DFT results

Within DFT-PBE, Al2NP in P3m1 ((0001) biaxial strain, ε = +1.5%) is found to have a lattice parameter along the a axis of 3.545 angstrom, a lattice constant c of 5.757 angstrom, a crystal density of 2.622 g/cm3, an average nearest-neighbor distance ⟨d_NN⟩ of 2.050 angstrom, a shortest N nearest-neighbour distance of 1.912 angstrom and a maximum distance from N to its first-shell neighbors of 2.100 angstrom.
Ge2Te5V2 in P-3m1 ((0001) biaxial strain, ε = -1.5%) was studied in rVV10, where its lattice parameter along the a axis equals 4.062 angstrom, its lattice constant c equals 16.84 angstrom, its crystal density equals 6.109 g/cm3, its average nearest-neighbor distance ⟨d_NN⟩ equals 2.856 angstrom, its shortest Ge nearest-neighbour distance equals 2.973 angstrom and its maximum distance from Ge to its first-shell neighbors equals 3.009 angstrom.
scheelite-type KO4Tc (at a pressure of 9 GPa) was studied in DFT-PBE, where its lattice parameter along the a axis equals 5.362 angstrom, its lattice constant c equals 11.98 angstrom, its crystal density equals 3.877 g/cm3, its average nearest-neighbor distance ⟨d_NN⟩ equals 1.864 angstrom, its shortest K nearest-neighbour distance equals 2.595 angstrom and its maximum distance from K to its first-shell neighbors equals 2.636 angstrom. As measured, KO4Tc (scheelite, I41/a) at ambient pressure has a = 5.654 Å (X-ray diffraction).
Cd4SSe2Te in Cm (-2% uniaxial deformation along [010]) was studied in DFT-PBE, where its lattice parameter along the a axis equals 14.61 angstrom, its lattice parameter b equals 4.313 angstrom, its lattice constant c equals 7.681 angstrom, its crystal density equals 5.340 g/cm3, its average nearest-neighbor distance ⟨d_NN⟩ equals 2.640 angstrom and its shortest Se nearest-neighbour distance equals 2.672 angstrom.
S4SnZr in P2/m was studied in PBE+D3(BJ), where its lattice parameter along the a axis equals 5.741 angstrom, its lattice parameter b equals 3.640 angstrom, its lattice constant c equals 6.403 angstrom, its crystal density equals 4.198 g/cm3, its average nearest-neighbor distance ⟨d_NN⟩ equals 2.557 angstrom and its β (conventional cell) equals 91.95 deg.
Within PBE+D3(BJ), Se4TaW in P-6m2 is found to have a lattice parameter along the a axis of 3.351 angstrom, a lattice constant c of 12.68 angstrom, a crystal density of 9.170 g/cm3 and an average nearest-neighbor distance ⟨d_NN⟩ of 2.563 angstrom. As measured, W0.50Ta0.50Se2 (alloy, CdCl2 type, R-3m) has a density of 8.999 g/cm³ (powder, X-ray density).
Within DFT (LDA), Co4CuNi3 in Pmmm (+1.5% uniaxial deformation along [010]) is found to have a lattice parameter along the a axis of 3.382 angstrom, a lattice parameter b of 3.565 angstrom, a lattice constant c of 6.770 angstrom, a crystal density of 9.668 g/cm3, an average nearest-neighbor distance ⟨d_NN⟩ of 2.385 angstrom and a shortest Co nearest-neighbour distance of 2.382 angstrom.
Within DFT-PBEsol, Ca3CdO4 in P4/mmm is found to have a lattice parameter along the a axis of 3.361 angstrom, a lattice constant c of 9.454 angstrom, a crystal density of 4.612 g/cm3 and an average nearest-neighbor distance ⟨d_NN⟩ of 2.348 angstrom.
rhombohedral Sb in R-3m (-2% uniaxial deformation along [11-20]) was studied in DFT-PBEsol, where its lattice parameter along the a axis equals 4.335 angstrom, its lattice constant c equals 11.11 angstrom, its crystal density equals 6.810 g/cm3, its average nearest-neighbor distance ⟨d_NN⟩ equals 2.913 angstrom, its shortest Sb nearest-neighbour distance equals 2.913 angstrom and its maximum distance from Sb to its first-shell neighbors equals 3.299 angstrom. In the lab, unstrained Sb (α (rhombohedral), R-3m) shows a density of 6.697 g/cm³ (299 K). In the lab, unstrained Sb (α, R-3m) shows a = 4.308, c = 11.274 Å (298 K, average of several determinations, X-ray diffraction).
Te4Ti3 in C2/m ((001) biaxial strain, ε = +0.5%) was studied in DFT-PBE, where its lattice parameter along the a axis equals 14.48 angstrom, its lattice parameter b equals 3.829 angstrom, its lattice constant c equals 7.069 angstrom, its crystal density equals 6.358 g/cm3, its average nearest-neighbor distance ⟨d_NN⟩ equals 2.763 angstrom and its shortest Ti nearest-neighbour distance equals 2.720 angstrom.
RuCo4Si10 in I4/mmm was studied in DFT-PBE, where its lattice parameter along the a axis equals 3.777 angstrom, its lattice constant c equals 27.88 angstrom, its crystal density equals 5.157 g/cm3 and its average nearest-neighbor distance ⟨d_NN⟩ equals 2.325 angstrom.
LaLuO3 in P3m1 was studied in DFT-PBE, where its lattice parameter along the a axis equals 3.764 angstrom, its lattice constant c equals 5.996 angstrom, its crystal density equals 8.168 g/cm3 and its average nearest-neighbor distance ⟨d_NN⟩ equals 2.279 angstrom.
Within DFT-PBE, Ba3O9SnTi2 in Pmm2 (-0.8% uniaxial deformation along [100]) is found to have a lattice parameter along the a axis of 4.044 angstrom, a lattice parameter b of 12.18 angstrom, a lattice constant c of 4.213 angstrom, a crystal density of 6.163 g/cm3, an average nearest-neighbor distance ⟨d_NN⟩ of 2.131 angstrom and a shortest Sn nearest-neighbour distance of 2.022 angstrom.
Within PBE+D3(BJ), B3FeN4 in P-6m2 is found to have a lattice parameter along the a axis of 2.690 angstrom, a lattice constant c of 12.97 angstrom, a crystal density of 2.949 g/cm3, an average nearest-neighbor distance ⟨d_NN⟩ of 1.553 angstrom, a shortest Fe nearest-neighbour distance of 1.553 angstrom and a maximum distance from Fe to its first-shell neighbors of 1.553 angstrom.
HfO6RuSr2 in I4/m ((001) biaxial strain, ε = +1%) was studied in DFT-PBEsol, where its lattice parameter along the a axis equals 5.679 angstrom, its lattice constant c equals 8.013 angstrom, its crystal density equals 7.079 g/cm3, its average nearest-neighbor distance ⟨d_NN⟩ equals 2.115 angstrom, its shortest Hf nearest-neighbour distance equals 2.045 angstrom and its maximum distance from Hf to its first-shell neighbors equals 2.071 angstrom.
Within PBE+U, CsRb2Cr2F9 in P63/mmc is found to have a lattice parameter along the a axis of 6.253 angstrom and a lattice constant c of 15.16 angstrom.